First-principles data

SrNiGe [P4/nmm]; rSCAN (remark: doubtful: it includes the strain energy of another functional's geometry); ΔH_f -0.48 eV/atom
Ba2Ca4HfO8 [I4/mmm]; MACE-MPA-0 (machine-learned potential); ΔH_f -2.98 eV/atom
monoclinic Zr3HfB4 [Cm, monoclinic]; DFT (PBEsol); aggregate compressional wave velocity V_P 6.792 km/s; isotropic aggregate V_S 4.157 km/s; elastic Debye temperature θ_D 580.3 K
In5P4As [I-4m2]; GFN1-xTB (tight binding); lowest optical-branch frequency at the BZ center (negative for an imaginary mode) 32.66 cm^-1